Pb2MgSbBi in Cmc21 by DFT (r2SCAN) => energy of formation -0.1 eV/atom
trigonal Co$_8$NiPd in #156 by DFT (r2SCAN) (remark: doubtful: it includes the strain energy of another functional's geometry) => energy of formation 0.0 eV/atom